| crystal | space group | method | calculated Eg [eV] |
|---|---|---|---|
| Na4Cu5O10 | No. 12 | r2SCAN | 0.0 |
| RuTaO4 | I41md | HSE06 | 1.4 |
| Sr3(AsO4)2 | No. 166 | HSE06 | 6.2 |
| Ti6Mn6Fe3Ga2Si | No. 12 | r2SCAN | 0.0 |